Calculated properties

| crystal | symmetry | system | theory | remark | ΔE_f [eV] |
|---|---|---|---|---|---|
| Al2NP | R-3m | neutral Al_P center, 28-atom host supercell, chemical potentials taken from the elemental phases | GGA-PBE | doubtful: it includes the strain energy of another functional's geometry | 1.05 |